Relaxed structures from a DFT study of Ge on Al's site near the interface of amorphous Al2O3 on amorphous InGaZnO4

They can include metastable forms and reference structures, such as a clean host or a free molecule. Learned potentials proposed many of the starting structures, and made any amorphous part.

A periodic cell (Al51Ga20GeIn20O158Zn20, net moment 1 μB), relaxed in HSE06:
270
Lattice="11 0 0 0 11 0 0 0 25.6374" pbc="T T T"
O 7.602 9.463 0.165
O 0.283 9.911 0.186
Ga 8.344 3.763 0.3
In 2.586 3.951 0.474
Zn 7.03 0.289 0.747
Zn 3.569 0.546 0.691
O 5.759 7.263 0.714
Ga 5.694 5.237 1.083
O 8.989 5.339 1.077
In 3.532 7.534 1.094
O 1.369 7.722 1.105
In 9.459 9.061 1.053
O 5.809 3.206 1.158
O 3.859 5.437 1.181
In 10.966 6.121 1.172
O 3.063 2.222 1.635
O 9.105 2.683 1.597
Zn 0.017 2.873 1.627
O 3.338 9.794 1.573
O 0.39 0.935 1.7
Zn 1.455 9.696 1.82
O 0.963 4.464 2.157
O 5.793 0.289 2.302
O 8.75 10.611 2.349
O 9.646 7.535 2.514
Ga 5.777 2.108 2.578
O 6.365 5.539 2.836
Ga 10.322 0.294 3.045
Zn 8.434 5.813 2.953
O 4.272 7.677 3.071
Ga 2.819 2.029 3.438
Zn 8.85 2.864 3.516
O 0.36 9.725 3.456
In 4.237 9.864 3.482
O 1.057 6.705 3.666
O 7.162 2.049 3.78
O 4.578 2.661 3.891
Ga 10.742 7.965 3.949
Zn 4.999 4.677 4.018
Ga 1.341 4.864 3.968
O 2.856 0.337 4.082
In 7.35 10.921 4.127
O 9.321 4.553 4.248
O 1.587 2.998 4.344
Zn 2.869 7.102 4.294
In 6.001 7.327 4.298
O 10.08 1.447 4.441
O 6.012 9.382 4.379
O 3.2 5.166 4.562
O 7.891 6.883 4.974
Zn 1.568 10.183 5.026
O 2.945 8.835 5.114
O 8.743 10.067 5.44
Ga 5.66 2.408 5.533
O 6.172 4.194 5.53
Zn 0.112 2.986 5.688
O 10.625 8.123 5.737
O 6.521 0.867 5.916
O 0.857 4.939 5.885
In 8.261 4.99 5.957
O 5.024 6.842 6.12
In 9.749 0.549 6.449
In 2.771 4.079 6.418
In 8.634 8.233 6.543
O 4.098 2.344 6.6
Zn 0.27 6.562 6.744
O 0.811 10.76 6.728
In 3.847 8.315 6.939
O 9.691 2.62 6.994
Zn 2.698 0.959 7.139
O 1.466 2.57 7.203
O 4.125 10.412 7.304
Zn 5.636 5.422 7.396
O 9.381 6.322 7.362
O 1.722 7.72 7.623
In 6.348 10.83 7.669
O 7.416 4.453 7.787
O 7.044 8.827 7.789
Ga 0.812 9.336 7.934
O 3.996 4.518 8.03
O 8.425 0.432 8.117
In 8.077 2.566 8.486
O 6.071 1.894 8.643
Ga 4.405 2.732 8.572
O 10.129 9.081 8.676
In 0.24 3.044 8.84
Zn 8.543 5.532 9.009
O 4.187 8.346 9.037
O 3.315 1.195 9.136
Ga 3.871 10.244 9.199
O 5.922 6.134 9.289
O 1.964 9.797 9.37
O 10.946 1.133 9.61
O 9.419 3.799 9.622
Zn 2.26 7.627 9.592
In 6.296 8.163 9.64
O 5.683 10.398 9.799
In 9.357 10.905 9.946
O 1.695 3.915 10.015
Zn 1.649 0.531 10.181
O 8.335 7.063 10.242
Ga 9.991 7.917 10.171
O 4.536 3.445 10.388
Ga 4.706 5.307 10.371
O 0.503 6.951 10.419
Zn 6.134 1.25 10.555
O 8.085 1.484 10.584
O 3.223 6.442 10.781
Ga 2.881 3.029 11.191
O 9.757 9.386 11.334
In 1.246 5.36 11.599
In 9.184 2.841 11.694
O 2.185 1.438 11.755
O 3.381 9.372 11.884
O 5.45 5.942 12.038
Zn 7.547 6.261 11.969
Ga 4.23 7.531 12.002
O 5.891 8.499 11.981
O 10.935 3.733 12.172
O 5.273 1.225 12.258
O 8.132 4.508 12.42
Zn 5.007 10.339 12.415
O 2.855 4.268 12.52
O 10.151 1.168 12.853
Ga 0.976 1.311 13.12
Ga 9.796 8.92 13.118
O 8.302 7.738 13.234
Zn 4.366 4.905 13.44
Ga 2.285 9.123 13.361
O 3.273 7.357 13.539
O 0.554 8.271 13.457
Ga 5.946 2.044 13.717
O 0.633 5.588 13.685
O 7.794 2.196 13.848
Ga 6.691 8.434 13.773
Al 0.002 3.993 13.916
O 5.88 3.847 14.042
O 1.53 10.769 13.953
Al 7.769 4.057 14.083
O 6.261 10.184 14.094
O 1.024 2.64 14.367
O 9.492 9.923 14.607
Al 0.671 6.969 14.677
In 9.308 1.05 14.813
O 9.49 3.881 14.862
O 7.478 5.567 15.07
O 3.103 9.231 15.138
O 5.754 7.604 15.239
Al 3.657 7.508 15.344
O 5.325 1.446 15.398
O 4.142 5.698 15.369
O 10.219 7.224 15.625
Al 1.943 10.441 15.685
Al 6.198 10.929 15.687
Al 5.84 5.675 15.842
O 1.991 6.765 15.783
O 3.08 3.403 15.878
Al 1.4 2.539 16.128
Al 2.501 5.056 16.139
Al 8.661 6.475 16.067
Al 9.837 8.96 16.063
O 7.837 0.295 16.246
O 2.236 1.007 16.331
O 10.534 1.88 16.435
Al 4.604 2.752 16.436
O 0.716 4.268 16.421
O 8.204 8.225 16.39
O 0.465 9.661 16.401
Al 9.851 3.576 16.688
O 5.752 4.09 16.798
O 5.547 9.753 16.814
Al 6.516 8.205 16.937
O 8.084 2.802 17.237
O 8.933 5.137 17.225
O 3.978 7.679 17.306
O 6.65 6.379 17.385
Al 7.292 4.312 17.628
O 2.727 10.169 17.718
Al 7.916 1.153 17.784
Al 4.197 9.323 17.849
O 4.297 1.919 17.947
O 2.609 5.225 17.904
O 1.537 2.534 18.128
Al 0.984 9.573 18.108
Al 2.636 1.048 18.166
Al 2.758 6.892 18.348
O 10.291 3.484 18.539
Al 1.129 4.323 18.488
O 1.387 7.945 18.592
O 10.195 9.077 18.582
O 6.498 0.543 18.661
Al 10.899 1.793 18.719
O 6.735 8.486 18.725
O 9.336 0.813 18.768
O 0.856 0.181 18.881
O 0.108 5.748 18.869
Al 7.208 6.775 19.148
Al 9.463 5.036 19.214
O 7.457 4.727 19.343
Al 10.692 7.424 19.277
O 8.939 6.819 19.353
Al 5.119 1.502 19.48
O 4.563 9.355 19.638
Al 9.505 10.3 19.658
Al 6.392 9.972 19.776
O 3.35 0.873 19.908
O 3.488 6.758 19.957
O 1.861 4.265 20.308
O 5.969 6.389 20.374
O 0.444 1.891 20.508
O 5.975 2.803 20.466
O 8.005 10.169 20.489
Al 4.867 7.772 20.729
Al 0.977 0.178 20.752
Al 6.16 4.622 20.777
O 5.588 0.35 20.891
O 9.773 4.698 20.946
O 2.074 9.74 20.87
Al 2.951 5.467 21.023
O 0.105 7.454 21.004
Al 3.762 10.456 20.954
O 10.439 10.36 21.109
Al 1.318 3.029 21.444
O 6.213 8.784 21.471
O 4.382 4.585 21.658
Al 6.612 1.662 21.798
Al 0.075 5.759 21.794
Al 1.658 8.15 21.759
O 3.636 8.241 22.004
O 1.847 6.283 22.14
Al 7.609 9.629 22.108
O 8.262 2.348 22.241
O 7.184 4.84 22.31
Al 8.877 4.189 22.383
O 2.693 2.44 22.48
O 1.016 0.415 22.568
O 0.468 3.994 22.626
O 3.881 10.918 22.767
Al 4.148 3.34 22.897
Al 10.612 10.229 22.887
O 7.028 0.106 23.003
O 9.05 9.073 22.99
O 5.6 2.337 23.124
O 9.788 5.936 23.075
Al 2.481 0.848 23.31
O 0.74 8.806 23.268
Al 4.123 7.913 23.624
Al 6.583 5.72 23.711
O 5.082 6.502 23.707
Al 9.344 7.474 23.729
Al 5.382 10.903 23.712
Al 8.7 1.72 23.856
O 9.988 0.529 24.171
O 9.323 3.542 24.181
O 7.604 7.159 24.18
O 5.381 9.143 24.229
Al 0.113 3.934 24.314
O 4.077 3.466 24.66
O 2.841 8.074 24.769
O 2.168 0.552 24.972
Al 5.706 2.607 25.028
Al 1.044 8.389 25.008
O 6.719 4.631 25.123
O 5.217 0.797 25.231
O 7.512 1.96 25.175
O 1.003 5.139 25.207
O 10.262 7.66 25.224
Ge 6.564 8.215 25.172
O 0.579 2.571 25.315
Al 0.448 0.747 25.474

A periodic cell (Al103Ga40GeIn40O316Zn40, charge +1), relaxed in HSE06:
540
Lattice="11 11 0 -11 11 0 0 0 25.6374" pbc="T T T"
O -3.424 9.449 0.214
O 7.592 9.466 0.184
O 0.256 9.901 0.214
O 0.278 20.908 0.221
Ga -2.685 3.753 0.298
Ga -2.665 14.745 0.298
In 2.583 3.955 0.474
In 2.592 14.943 0.477
O -5.297 7.177 0.638
O 5.762 7.281 0.726
Zn -4.085 11.205 0.664
Zn 6.949 11.283 0.681
Zn -7.459 11.543 0.672
Zn 3.551 11.546 0.672
In -1.597 9.062 1.046
O -2.03 5.327 1.08
In -0.056 6.127 1.145
In -7.418 7.513 1.058
In 3.534 7.533 1.089
O 1.374 7.713 1.111
Ga -5.302 16.25 1.075
O -2.001 16.323 1.081
Ga 5.686 16.3 1.077
O 1.389 18.707 1.109
In -1.548 20.061 1.058
O 3.862 5.436 1.201
O -5.184 14.208 1.158
O 5.84 14.222 1.18
In -0.027 17.117 1.159
O 3.833 16.392 1.272
O -1.91 2.681 1.605
Zn 0.001 2.884 1.614
O -7.658 9.802 1.573
O 3.34 9.799 1.581
O -7.943 13.22 1.628
O 3.063 13.209 1.637
O -1.902 13.675 1.608
Zn 0.009 13.867 1.618
O 0.389 0.953 1.713
O 0.395 11.933 1.717
Zn -9.531 9.643 1.824
Zn 1.452 9.677 1.812
O 0.936 4.476 2.168
O 0.933 15.457 2.183
O -5.201 11.28 2.313
O 5.818 11.284 2.315
O 8.789 10.569 2.42
O -1.34 7.523 2.517
O -2.201 10.557 2.468
O -1.348 18.528 2.521
Ga -5.191 13.098 2.564
Ga 5.807 13.106 2.577
O -4.627 16.551 2.839
O -4.626 5.559 2.863
Zn -2.563 5.8 2.943
Zn -2.553 16.791 2.935
O -6.709 7.694 3.065
O 4.285 7.682 3.072
Ga -0.637 11.279 3.079
Ga 10.356 11.289 3.063
Ga -8.16 13.021 3.428
Ga 2.844 13.018 3.436
Zn -2.144 2.858 3.516
O 0.409 9.716 3.485
In -6.735 9.87 3.461
In 4.262 9.867 3.471
Zn -2.141 13.849 3.518
O 0.39 20.716 3.472
O 1.079 6.71 3.7
O 1.063 17.703 3.689
O -3.83 13.039 3.798
O 7.175 13.039 3.806
Ga -0.244 7.965 3.944
O -6.399 13.655 3.876
O 4.6 13.654 3.889
Ga 1.352 4.866 3.963
Zn -5.993 15.664 3.997
Zn 5 15.668 3.997
Ga 1.356 15.861 3.969
Ga -0.252 18.963 3.951
In -3.62 10.901 4.128
In 7.375 10.907 4.128
O -8.11 11.339 4.101
O 2.894 11.336 4.106
O -1.693 4.547 4.262
Zn 2.889 7.102 4.296
In -4.989 7.326 4.286
In 6.009 7.323 4.29
O -1.699 15.544 4.26
Zn 2.882 18.105 4.26
O 1.624 2.998 4.35
O -4.977 9.382 4.398
O 6.029 9.376 4.382
O 1.638 13.996 4.37
O -0.897 1.44 4.467
O -0.884 12.446 4.474
O 3.216 5.163 4.556
O 3.211 16.171 4.566
O -3.111 6.894 5.002
Zn -9.401 10.178 5.022
Zn 1.607 10.173 5.035
O -3.114 17.891 4.999
O -8.04 8.824 5.113
O 2.977 8.828 5.128
O -2.252 10.067 5.494
O 8.746 10.066 5.481
Ga -5.31 13.395 5.51
Ga 5.683 13.395 5.525
O -4.823 15.192 5.523
O 6.173 15.19 5.534
Zn 0.125 2.96 5.675
O -0.375 8.11 5.735
Zn 0.127 13.96 5.683
O -0.382 19.109 5.739
O 0.863 4.915 5.882
O -4.438 11.868 5.929
O 6.546 11.858 5.928
O 0.856 15.914 5.884
In -2.754 5 5.958
In -2.753 15.998 5.956
O -5.953 6.837 6.117
O 5.038 6.836 6.118
In 2.784 4.039 6.38
In 2.781 15.041 6.388
In -1.233 11.539 6.478
In 9.763 11.537 6.479
In -2.349 8.225 6.561
O -6.873 13.323 6.583
O 4.12 13.32 6.595
In -2.355 19.228 6.565
Zn 0.28 6.546 6.722
O -10.186 10.737 6.716
O 0.822 10.74 6.726
Zn 0.275 17.544 6.726
In -7.141 8.298 6.924
In 3.867 8.304 6.945
O -1.279 2.599 7.02
O -1.283 13.6 7.02
Zn -8.268 11.942 7.118
Zn 2.72 11.944 7.142
O 1.485 2.539 7.187
O 1.48 13.544 7.2
O -6.855 10.395 7.285
O 4.141 10.399 7.307
Zn -5.367 5.405 7.39
O -1.608 6.309 7.363
Zn -5.37 16.404 7.392
O -1.616 17.308 7.363
O 1.73 7.706 7.615
O 1.726 18.703 7.607
In -4.631 10.815 7.663
In 6.367 10.822 7.676
O -3.568 4.439 7.79
O -3.941 8.813 7.8
O 7.049 8.812 7.798
O -3.578 15.439 7.783
Ga 0.821 9.319 7.931
Ga 0.815 20.317 7.921
O 3.988 4.496 8.001
O 3.992 15.499 8.003
O -2.563 11.421 8.137
O 8.438 11.42 8.144
In -2.918 13.556 8.495
In 8.092 13.561 8.509
O -4.919 12.89 8.648
O 6.085 12.892 8.647
Ga -6.587 13.722 8.562
Ga 4.416 13.723 8.563
O -0.865 9.067 8.659
O -0.869 20.063 8.653
In 0.248 3.021 8.821
In 0.244 14.024 8.836
Zn -2.437 5.517 9.014
O -6.803 8.331 9.017
O 4.197 8.334 9.035
Zn -2.451 16.515 9.012
O -7.664 12.17 9.111
O 3.334 12.176 9.135
Ga -7.113 10.226 9.179
Ga 3.886 10.229 9.202
O -5.085 6.119 9.279
O 5.913 6.118 9.281
O -9.023 9.776 9.346
O 1.974 9.778 9.362
O -0.028 1.092 9.547
O -1.555 3.794 9.63
Zn 2.252 7.6 9.586
In -4.704 8.144 9.641
In 6.297 8.144 9.647
O -0.03 12.097 9.565
O -1.576 14.786 9.622
Zn 2.261 18.611 9.576
O -5.298 10.382 9.771
O 5.706 10.386 9.784
O 1.669 3.903 10.02
In -1.629 10.914 9.966
In 9.372 10.925 9.985
O 1.687 14.91 10.005
O -2.671 7.061 10.225
Ga -1.012 7.91 10.159
Zn -9.327 11.515 10.151
Zn 1.666 11.51 10.18
O -2.671 18.059 10.226
Ga -1.013 18.91 10.154
Ga 4.701 5.3 10.38
O 0.487 6.928 10.4
O -6.485 14.442 10.373
O 4.529 14.442 10.372
Ga 4.706 16.301 10.378
O 0.494 17.939 10.396
Zn -4.863 12.229 10.551
Zn 6.144 12.243 10.555
O -2.911 12.48 10.585
O 8.096 12.504 10.583
O 3.221 6.437 10.773
O 3.222 17.44 10.768
Ga 2.868 3.03 11.195
Ga 2.877 14.028 11.181
O -1.25 9.381 11.316
O -1.254 20.375 11.316
In 1.192 5.33 11.611
In 1.233 16.354 11.595
In -1.806 2.843 11.743
O -8.816 12.422 11.723
O 2.178 12.439 11.742
In -1.829 13.834 11.722
O -7.617 9.365 11.867
O 3.381 9.378 11.867
O -5.554 5.941 12.034
O 5.446 5.939 12.035
Zn -3.454 6.272 11.975
Ga -6.77 7.527 11.994
Ga 4.223 7.528 11.992
O -5.105 8.495 11.956
O 5.891 8.491 11.955
Zn -3.458 17.27 11.975
O -5.728 12.217 12.245
O 5.262 12.221 12.239
O -0.072 14.727 12.175
O -0.057 3.7 12.261
O -2.885 4.516 12.399
Zn -6.011 10.336 12.434
Zn 4.996 10.337 12.424
O -2.875 15.518 12.409
O 2.846 4.272 12.517
O 2.856 15.272 12.502
O -0.866 1.093 12.798
O -0.849 12.148 12.832
Ga 0.955 1.271 13.074
Ga -1.205 8.932 13.112
Ga 0.974 12.308 13.115
Ga -1.205 19.931 13.115
O -2.701 7.753 13.213
O -2.705 18.752 13.215
Ga -8.716 9.107 13.349
Zn 4.358 4.903 13.446
O 0.55 8.288 13.44
Ga 2.288 9.129 13.355
Zn 4.356 15.906 13.449
O 0.544 19.262 13.435
O 3.271 7.368 13.528
O 3.27 18.351 13.526
O 0.602 5.617 13.655
Ga -5.052 13.042 13.704
Ga 5.941 13.041 13.698
O 0.625 16.591 13.67
Ga -4.309 8.438 13.768
Ga 6.686 8.434 13.768
O -3.2 13.199 13.809
O 7.792 13.184 13.784
O -9.468 10.746 13.928
O 1.539 10.774 13.947
Al 0.001 14.996 13.924
Al 0.062 4 14.046
O -5.12 14.843 14.026
O 5.878 14.842 14.026
Al -3.24 4.058 14.065
O -4.75 10.186 14.083
O 6.245 10.182 14.08
Al -3.239 15.066 14.075
O 1.024 2.547 14.342
O 1.021 13.636 14.357
O -1.514 9.933 14.598
O 9.491 9.929 14.606
Al 0.658 6.985 14.662
Al 0.659 17.968 14.669
O -1.548 3.821 14.845
In -1.694 12.057 14.809
In 9.308 12.061 14.793
O -1.522 14.877 14.851
O -3.52 5.577 15.047
O -7.888 9.228 15.121
O 3.107 9.236 15.129
O -3.53 16.579 15.055
O -5.247 7.607 15.226
O 5.748 7.608 15.23
Al -7.345 7.507 15.34
Al 3.649 7.51 15.338
O 4.134 5.701 15.358
O -5.673 12.45 15.384
O 5.318 12.451 15.378
O 4.143 16.701 15.362
O -0.792 7.238 15.613
O -0.792 18.226 15.615
Al -9.05 10.436 15.668
Al 1.95 10.445 15.686
Al -4.808 10.93 15.682
Al 6.184 10.931 15.677
Al -5.156 5.685 15.832
O 1.982 6.775 15.761
Al -5.167 16.684 15.84
O 1.987 17.767 15.765
O 3.084 3.405 15.853
O 3.077 14.412 15.866
Al 1.416 2.528 16.092
O 0.68 4.269 16.132
Al 2.462 5.051 16.1
Al -2.352 6.491 16.063
Al -1.168 8.973 16.058
Al 1.397 13.544 16.121
Al 2.489 16.06 16.136
Al -2.352 17.481 16.068
Al -1.161 19.962 16.063
O -3.17 11.303 16.235
O 7.824 11.316 16.222
O -8.753 11.999 16.32
O 2.238 12.016 16.323
O -2.804 8.244 16.374
O 8.199 8.236 16.382
O 0.461 9.671 16.391
O -0.471 12.884 16.422
Al -6.396 13.757 16.427
Al 4.603 13.762 16.422
O 0.705 15.273 16.387
O 0.473 20.654 16.385
O -0.463 1.874 16.456
Al -1.16 3.578 16.663
Al -1.154 14.579 16.683
O -5.458 9.754 16.805
O 5.537 9.753 16.805
O -5.249 15.097 16.788
O 5.76 15.096 16.781
Al -4.484 8.215 16.936
Al 6.515 8.213 16.934
O -2.06 5.143 17.204
O -2.921 13.8 17.233
O 8.089 13.809 17.242
O -2.075 16.137 17.215
O -7.023 7.675 17.302
O 3.962 7.671 17.299
O -4.336 6.387 17.367
O -4.35 17.388 17.374
Al -3.705 4.32 17.621
Al -3.711 15.308 17.628
O -8.268 10.164 17.706
O 2.722 10.171 17.701
Al 4.187 9.317 17.843
Al -3.09 12.151 17.782
Al 7.907 12.156 17.772
O 2.533 5.216 17.869
Al -6.801 9.32 17.851
O -6.702 12.926 17.939
O 4.301 12.93 17.933
O 2.596 16.229 17.9
O 1.543 2.574 18.073
Al 0.974 9.582 18.1
O 1.531 13.543 18.117
Al 0.992 20.575 18.094
Al -8.363 12.051 18.151
Al 2.636 12.057 18.158
Al 2.734 6.881 18.333
Al 2.76 17.893 18.355
O -0.673 3.512 18.502
O -0.711 14.488 18.532
Al 1.126 15.326 18.505
Al -0.107 1.791 18.644
Al 1.155 4.307 18.623
O 1.378 7.952 18.581
O -0.811 9.085 18.576
O 6.493 11.54 18.65
O 1.386 18.945 18.584
O -0.803 20.085 18.568
O -4.262 8.492 18.72
O 6.726 8.489 18.72
O -4.506 11.542 18.66
O 9.331 11.814 18.749
Al -0.105 12.794 18.719
O -10.135 11.2 18.838
O -1.666 11.81 18.763
O 0.124 5.747 18.902
O 0.862 11.188 18.875
O 0.101 16.752 18.865
Al -3.792 6.782 19.146
Al -3.796 17.778 19.145
Al -1.537 5.046 19.208
Al -1.542 16.042 19.214
O -3.535 4.74 19.331
O -2.055 6.827 19.332
Al -0.307 7.434 19.28
O -3.547 15.733 19.339
O -2.064 17.827 19.344
Al -0.308 18.43 19.275
Al -5.885 12.505 19.479
Al 5.123 12.511 19.469
O -6.442 9.353 19.636
O 4.553 9.356 19.633
Al 9.496 10.305 19.644
Al -1.512 10.298 19.661
Al -4.615 9.969 19.792
Al 6.384 9.974 19.773
O 3.476 6.741 19.939
O -7.661 11.876 19.896
O 3.356 11.887 19.892
O 3.48 17.756 19.966
O 1.895 4.246 20.338
O 1.844 15.266 20.312
O -5.037 6.391 20.361
O 5.962 6.392 20.369
O 0.455 1.915 20.452
O -3.003 10.172 20.509
O 7.999 10.168 20.481
O 0.436 12.893 20.503
O -5.04 13.812 20.47
O 5.995 13.803 20.45
Al -6.143 7.767 20.746
Al 4.856 7.773 20.719
Al -10.025 11.2 20.718
Al 0.964 11.178 20.752
Al -4.841 15.627 20.784
Al 6.157 15.626 20.778
O -1.23 4.704 20.94
O -8.945 9.752 20.852
O 2.078 9.753 20.874
Al -7.251 10.452 20.948
Al 3.761 10.477 20.942
O -5.423 11.356 20.888
O 5.584 11.354 20.886
O -1.234 15.705 20.946
O 0.1 7.469 21.007
Al 2.945 16.462 21.03
O 0.103 18.465 21.003
Al 2.955 5.483 21.05
O -0.564 10.349 21.103
O -0.563 21.383 21.088
Al 1.305 14.027 21.448
Al 1.31 3.006 21.464
O -4.797 8.789 21.463
O 6.203 8.789 21.467
O 4.371 15.55 21.624
O 4.387 4.616 21.688
Al 0.058 5.774 21.8
Al 1.651 8.161 21.767
Al -4.408 12.66 21.811
Al 6.619 12.672 21.788
Al 0.07 16.767 21.796
Al 1.664 19.16 21.76
O 3.625 8.213 22
O -7.38 8.27 22.004
O 1.828 6.282 22.147
Al -3.404 9.618 22.132
Al 7.603 9.632 22.103
O 1.838 17.283 22.142
O -2.746 13.344 22.242
O 8.267 13.353 22.243
O -3.822 4.838 22.304
O -3.81 15.853 22.313
Al -2.128 4.205 22.386
Al -2.122 15.18 22.384
O -9.995 11.459 22.536
O 2.677 13.438 22.489
O -8.304 13.454 22.494
O 0.45 3.981 22.626
O 0.99 11.423 22.566
O 0.449 14.988 22.629
O -7.132 10.933 22.753
O 3.867 10.921 22.762
Al -0.405 10.216 22.885
Al 4.14 14.336 22.893
Al -6.853 14.357 22.91
Al -0.385 21.249 22.866
O -1.951 9.061 22.997
O 9.053 9.086 22.98
O -3.996 11.108 23.013
O 7.033 11.114 22.997
O -1.213 5.924 23.084
O 5.586 13.315 23.118
O -5.389 13.387 23.13
O -1.208 16.947 23.081
O 0.755 8.825 23.275
Al 2.458 11.841 23.307
Al -8.527 11.852 23.299
O 0.74 19.834 23.27
O -5.97 6.447 23.593
Al -6.851 7.914 23.623
Al 4.124 7.942 23.627
Al -4.43 5.746 23.705
O 5.108 6.548 23.747
Al -5.645 10.821 23.718
Al 5.377 10.951 23.693
Al -4.404 16.735 23.715
Al -1.646 18.49 23.725
Al -1.722 7.445 23.756
Al -2.322 12.702 23.856
Al 8.703 12.721 23.855
O -1.684 3.538 24.196
O -3.417 7.138 24.188
O -5.63 9.121 24.237
O 5.378 9.18 24.233
O -1.027 11.519 24.18
O 9.994 11.529 24.176
O -1.685 14.538 24.189
O -3.384 18.177 24.185
Al 0.103 3.93 24.314
Al 0.106 14.917 24.317
O -6.927 14.475 24.675
O 4.07 14.468 24.66
O 2.839 8.083 24.777
O 2.835 19.053 24.757
Al 1.03 8.389 25.009
O -8.854 11.536 24.957
O 2.146 11.528 24.97
Al -5.3 13.599 25.018
Al 5.721 13.665 25.028
Al 1.055 19.394 25.005
O -4.317 4.583 25.088
O -4.274 15.658 25.137
O 1.001 5.131 25.21
O -0.741 7.648 25.224
Al -4.441 8.201 25.179
Ge 6.552 8.222 25.16
O -5.807 11.79 25.212
O 5.208 11.821 25.235
O -3.504 12.966 25.176
O 7.509 12.951 25.173
O 1.003 16.114 25.218
O -0.732 18.666 25.229
O 0.579 2.571 25.323
O 0.569 13.554 25.323
Al 0.439 0.744 25.484
Al 0.427 11.731 25.478
